formula & system & functional & remark & result \\
\hline
O-site F dopant in a-In2O3 & charge -1, as a fluoride ion, with two electrons trapped near it, with F bonded to In at 2.16 Å, In at 2.19 Å, In at 2.63 Å & r2SCAN & a learned potential made the glass; in a larger cell the conduction band may take its electrons & highest harmonic LVM wavenumber of the defect in a rigid host 407 cm-1; Bader charge on that F atom -0.81 e \\
N on O's site in amorphous In-Ga-Zn oxide (In:Ga:Zn = 3:1:2) & charge -1, as a nitride ion, with N bonded to Zn at 1.94 Å, Zn at 1.96 Å, In at 2.08 Å, In at 2.38 Å & r2SCAN & a learned potential made the glass & highest harmonic LVM wavenumber of the defect in a rigid host 622 cm-1; Bader charge on that N atom -1.51 e \\
F on O's site in amorphous In-Zn oxide (In:Zn = 5:1) & charge -1, as a fluoride ion, with two electrons trapped near it, with F bonded to Zn at 2.12 Å, In at 2.15 Å, In at 2.65 Å & r2SCAN & a learned potential made the glass; the ion has left its site, so it's more like an interstitial near a neutral vacancy; in a larger cell the conduction band may take its electrons & highest harmonic LVM wavenumber of the defect in a rigid host 366 cm-1; Bader charge on that F atom -0.80 e \\
interstitial H2O (molecular or as 2 OH) in a-In-Ga-Zn-O with In:Ga:Zn = 1:4:1 & charge 0, as a whole molecule, with O bonded to In at 2.24 Å & r2SCAN & a learned potential made the glass & highest harmonic LVM wavenumber of the defect in a rigid host 3233 cm-1; Bader charge on that O atom -1.28 e \\